Compound; Method; r(O···C) of the scissile bond in the transition structure [Å]; Imaginary frequency of the transition state (magnitude, rigid slab) [cm-1]; net Bader charge of the adsorbate at the transition state [e]; Zero-point vibrational energy correction to the forward reaction barrier [eV]
the reaction cyclo[C(CH2CO)CHCHCHCH]* → cyclo[C(CH2C)CHCHCHCH]* + O* on Ir(100); rev-vdW-DF2; 2.07; 384; -0.92; -0.06